Simulation summary

The reaction [C5H13O2Si]* + Ru(tmm)(CO)3 → [C5H13O2Si]Ru(tmm)(CO)2* + CO (Ru(tmm)(CO)3 = tricarbonyl(trimethylenemethane)ruthenium) at a full inhibitor layer of trimethoxy(propyl)silane (bound by Si(nPr)(OMe)3 + H* → SiC5H13O2* + CH4O; 1.6 per nm²) on a-Ta2O5 slab with 4.7 surface OH per nm² (in-plane cell area 1.27 nm²) was studied in optB88-vdW//r²SCAN+rVV10 (remark: not checked against measurements; an unconfirmed saddle; one patch of a glass that a learned potential made; the slab has a lower form), where its ΔE‡ relative to the separated reactants equals 0.99 eV and its activation energy Ea referenced to the adsorbed state equals 1.88 eV.

Within r²SCAN+rVV10, a ferroelectric Pca2_1 Hf0.5Zr0.5O2(111) film sandwiched between Ru(0001) electrodes under short-circuit conditions (6 cation planes thick, ordered alloy, hcp Ru strained to fit the film, abrupt single-domain model, polarization counted from cubic fluorite, with 1/2 O removed and 1/2 F added for each outermost cation at its top interface, polarized away from the top interface) (remark: not checked against measurements) is found to have an out-of-plane polarization change ΔPz from cubic fluorite to the film-center structure at zero field of 36.3 μC/cm², a D-field in the middle of the film of 37.7 μC/cm², a mid-film strain along the film normal, referenced to bulk with identical in-plane lattice constants of -0.1 % and a mean bulk cation–anion polar displacement along the out-of-plane direction of 0.17 Å.

The reaction O-H* + SiMe3Cl → O-SiMe3* + HCl (SiMe3Cl = chlorotrimethylsilane) on a-HfO2 slab with 6.7 surface OH per nm² (1.19 nm² slab cell, gas phase at 10 Pa) was studied in transition-state theory on ωB97M-V//r²SCAN+rVV10 (remark: r2SCAN+rVV10 missed its lab check on sticking probabilities; a lower path may exist; one patch of a glass that a learned potential made), where its Arrhenius activation energy of the reaction from the adsorbed state at 250 °C equals 0.97 eV, its log10 of the surface reaction rate constant relative to the adsorbed state, k in s⁻¹, T = 250 °C equals 2.7 and its log10 of the fraction of impinging molecules that react at 250 °C equals -5.6.

Within DFT-r2SCAN, a B–N defect pair (B_Si–N_Si) in Si (charge 0, C3v symmetry, local vibrational mode: the 2nd highest of 2, 2-fold degenerate) is found to have a change in harmonic vibrational frequency on ¹⁵N labelling of the ¹⁴N atom of the defect of -17.4 cm⁻¹.

Within DFT-r2SCAN, ferroelectric orthorhombic (Pca2_1) ZrO2 with 6.25% uncompensated oxygen vacancies (per O site) (at zero stress, Zr32O60 supercell without domain walls, tensor axes: 1 long axis, 3 along P (P = 0 in fluorite)) (remark: not checked against measurements) is found to have an e33 piezoelectric coefficient of -2.20 C/m², an e31 piezoelectric coefficient of -1.48 C/m², an e32 piezoelectric coefficient of -1.71 C/m², an e15 piezoelectric coefficient of -0.22 C/m² and an e24 piezoelectric coefficient of 0.69 C/m².

A Na-on-Ga substitution (Na_Ga) in GaN (charge +1, spin 3/2, about C3v symmetry, nucleus: N with 3 Ga at 1.94 to 1.96 Å and 1 Na at 2.23 Å, with the most spin, mean of 3 alike) was studied in DFT-HSE06, where its local p-channel spin population (PAW-sphere projection) equals 0.495 electrons.

Within HSE06 on r²SCAN geometries, a Ga atom (bonded to 4 O at 1.79 to 1.86 Å) in a-InGaZnO (In:Ga:Zn = 10:1:1) (melt-quench model no. 1, without defects) (remark: such values missed their lab check; a learned potential made the glass) is found to have a ⁷¹Ga quadrupole coupling C_Q (eQV_zz/h) of -19.4 MHz.

An O atom (bonded to 2 In and 2 Zn; 3.32 Å from the defect) at an O vacancy (charge 0; the missing O was bonded to 2 In and 1 Zn; nearest metals In at 1.6 Å, In at 1.7 Å, Zn at 2.2 Å, Ga at 3.2 Å and Zn at 3.3 Å) in amorphous InGaZnO4 with a low mass density of 5.24 g cm⁻³ was studied in LAK on r²SCAN geometries (remark: such values missed their lab check; a learned potential made the glass), where its ¹⁷O quadrupolar coupling constant C_Q equals -3.32 MHz.

Within PBE0-D3(BJ), gaseous Ni(dmap)2 (dmap: 1-dimethylamino-2-propoxo) (remark: a ground state's spin is unsure) is found to have a Ni-O bond distance, center to ligand of 1.834 Å, a Ni-N bond distance, center to ligand of 1.952 Å, a central Ni atomic charge from intrinsic atomic orbitals of 0.96 e and a q(Ni) of the central atom from Bader analysis of 1.00 e.

Within DFT-r2SCAN, interstitial O (O_i) in low quartz (SiO2) (net magnetization 1 μB (q = -1), 0 μB (q = -2), metastable geometry for q = -1) (remark: such barriers missed their lab check, and real ones can be far lower) is found to have an Eb,n (classical, CC diagram, q = -1 before capture) of 0.09 eV, an electron capture barrier from Marcus theory (initial charge state -1) of 0.13 eV and an activation barrier for capture of a hole at charge -2, Marcus model of 0.40 eV.

Within rev-vdW-DF2//r²SCAN+rVV10, MoO2Cl2 adsorbed on a full inhibitor layer of C6H6 (bound by C6H6 → C6H5* + ½ H2; 2.6 per nm²) on bare molybdenum(110) (in-plane cell area 1.54 nm²) (remark: not checked against measurements; it binds more strongly between the inhibitors) is found to have an adsorption energy for molecular (undissociated) adsorption, negative if favourable of -1.34 eV.

An In atom (bonded to 5 O; to 6 O without the defect; 3.61 Å from the defect) at interstitial H (charge -1; as H on metal; nearest metals Ga at 1.8 Å, In at 2.0 Å, Zn at 2.5 Å, In at 3.1 Å and Ga at 3.2 Å) in a-InGaZnO (In:Ga:Zn = 2:1:1) was studied in DFT-r2SCAN (remark: not checked against measurements; a learned potential made the glass; usually not the lowest form at this charge; without the cell's charged background, about 0.2 eV higher per unit of positive charge; with the core hole its sign may differ), where its initial-state contribution to the In 1s binding energy shift from the average over In atoms in the defect-free film equals 0.14 eV and its initial-state In 1s core-level shift (CLS) from the same atom's binding energy in the pristine structure equals 0.23 eV.

Within harmonic transition-state theory on RPBE//rev-vdW-DF2, CH2CCCHCHCHCO* → CH2CCCHCHCHC* + O* on Rh(211) is found to have a log₁₀ of the forward rate constant kf (s⁻¹) at 200 °C of 0.1, a log₁₀ of the forward rate constant kf (s⁻¹) at 300 °C of 2.3, a log₁₀ of the forward rate constant kf (s⁻¹) at 400 °C of 3.8 and a log10 kb (s⁻¹ per site, unit coverages) at 300 °C of -0.5.

Within r²SCAN+rVV10//rev-vdW-DF2, the reaction Ta(N(CH3)2)N* → TaN* + N(CH3)2* on N-terminated ε-TaN(10-11) (remark: this method puts whole depositions too far uphill) is found to have a reaction energy with each species adsorbed separately of 0.21 eV.

wurtzite-structure GaN containing 25 at.% beryllium and 25 at.% tin relative to total cations (fully relaxed, single Ga24Be12Sn12N48 SQS, single domain) was studied in DFT-HSE06 (remark: not checked against measurements), where its e33 piezoelectric coefficient equals 1.07 C/m², its e31 piezoelectric coefficient equals -0.41 C/m², its e15 piezoelectric coefficient equals -0.21 C/m² and its e31,f equals -0.72 C/m².

An O atom (bonded to 3 Ga and 1 Zn; to 2 Ga and 1 Zn without the defect; 3.00 Å from the defect) at interstitial H (charge -1; as H on metal; nearest metals Zn at 1.6 Å, Ga at 2.4 Å, Zn at 2.8 Å, Zn at 2.9 Å and Zn at 3.0 Å) in a-InGaZnO (In:Ga:Zn = 1:3:6) was studied in HSE06 on r²SCAN geometries (remark: such values missed their lab check; a learned potential made the glass; usually not the lowest form at this charge), where its ¹⁷O quadrupolar coupling constant C_Q equals -3.00 MHz.